Simulation summary

Na2TaNbO6 (No. 146), neutral interstitial Ta, 40-atom cell / HSE06@PBE / computed widest band gap in the vicinity of the Fermi level 3.393 eV / computed HOMO-LUMO gap 1.525 eV / total spin magnetic moment of the cell 1 Bohr magnetons / highest spin magnetic moment among all atomic sites 0.543 Bohr magnetons
Mg3Cu2As2Te (No. 123), neutral Te monovacancy, 32-atom cell, from the pure elements / PBEsol / E_form 1.99 eV
NbWSi4 (No. 65) / PBEsol / bulk modulus K 208 GPa
MgCdZn2S4 (No. 8), (010) slab, 3.9 Å film / r2SCAN / ionization potential 6.58 eV